Q: What does SevenNet-l3i5 (machine-learned potential) give for CaBa3O8 [R-3]?
A: The C11 is 73.94 GPa, the C12 is 78.08 GPa, the C13 is 45.94 GPa, the C33 is 90.52 GPa and the C44 is -20.89 GPa.

Q: What does DFT (PBEsol) give for Ni2SSe [R-3m]?
A: The lowest zone-center optical phonon frequency (negative if imaginary) is 107.8 1/cm.